Calculated properties

VHfS2Se2, sheet, +1% biaxial strain in its plane / DFT-LDA / work function Φ 5.84 eV
La2CoSiO6 (space group P4/mmm), on the lattice of La2CoTiO6 / GGA-PBEsol / theoretical band-gap energy 0.00 eV
SnGeSi8 (space group R3m) / GGA-PBE / cell volume per atom 22.1 Å³ per atom
half-Heusler HfPtGe (space group F-43m) / PET-MAD-S 1.6+D3(BJ) (machine-learned potential) / incompressibility 163 GPa
PbBr2, sheet / HSE06@PBE / electron affinity 3.92 eV
W2MoO9 (space group P-3m1) / MACE-MPA-0 (machine-learned potential) / cell volume per atom 14.4 Å³ per atom
Cr2Tl (space group I4/mmm), +1% uniaxial strain along [001] / GGA-PBE (remark: without LO-TO splitting) / highest phonon wavenumber at q = 0 (without LO–TO splitting) 327 1/cm
InAlN2 (space group P3m1) / GGA-PBE / minimum optical phonon frequency ω_min at the Γ point (imaginary modes negative) 144.4 1/cm
In3PAsSb (space group P3m1) / GGA-PBEsol (remark: doubtful: it includes the strain energy of another functional's geometry) / heat of formation -0.12 eV per atom
In3GaO6 (space group R3), -0.8% biaxial strain in the (0001) plane / GGA-PBEsol (remark: doubtful) / hole conductivity effective mass (directional harmonic mean) 1.573 m0
CSi9 (space group I-4m2) / GGA-PBEsol (remark: doubtful) / density of electronic states g(E) within roughly 0.2 eV on either side of the Fermi level 0.051 states/eV per atom
Au6CSi2 (space group P-62m), at 16 GPa / GGA-PBEsol / cell parameter a 7.319 Å / length of lattice vector c 2.781 Å / density 16.09 g/cm³ / ⟨dNN⟩ 2.447 Å / shortest C–X distance (X in the first shell) 2.259 Å / largest C–ligand distance in the first coordination shell 2.259 Å
tungsten ditelluride (WTe2), nanosheet / rev-vdW-DF2 / minimum optical phonon frequency ω_min at the Γ point (imaginary modes negative) 119.3 1/cm
MgSiO3 (space group R32) / PBE0@PBE / theoretical band-gap energy 7.85 eV [experimental value: MgSiO3 (enstatite, Pbca): band gap 8.8 eV (300 K, normal-incidence specular reflectance)]
Cs2PbSnBr6 (space group Fm-3m), -0.8% uniaxial strain along [001] / HSE06@PBE / theoretical direct band gap 1.442 eV
Ti3C2 MXene (space group P63/mmc) / GGA-PBEsol / density of electronic states g(E) within roughly 0.2 eV on either side of the Fermi level 0.349 states/eV per atom
OICl (space group R-3) / GGA-PBEsol / hole conductivity effective mass (directional harmonic mean) 1.154 m0
Ta2CN (space group Pmmn) / GGA-PBE / density 14.59 g/cm³ / ⟨dNN⟩ 2.201 Å
Ga3AlP2Sb2 (space group Amm2) / GGA-PBE / heat of formation -0.24 eV per atom
CdRuP2 (space group R3m) / GGA-PBE / cell volume per atom 21.1 Å³ per atom
CdNiGe2O4 (space group Cm) / rev-vdW-DF2 / density 6.383 g/cm³ / ⟨dNN⟩ 1.950 Å / cell parameter a 4.736 Å / length of lattice vector b 4.278 Å / length of lattice vector c 9.774 Å / β (conventional cell) 92.03 degrees
Cd2Zn3Se4Te (space group Imm2), -3% biaxial strain in the (001) plane / revPBE / electron band mass 0.07 m0
ε-TiH2 (space group I4/mmm) / GGA-PBE (remark: doubtful) / mean Fermi velocity ⟨vF⟩ 2.426 10⁵ m/s
SrFeSnBi (space group I4/mmm) / GGA-PBEsol / density of electronic states g(E) within roughly 0.2 eV on either side of the Fermi level 1.066 states/eV per atom / maximum local spin moment 2.265 μ_B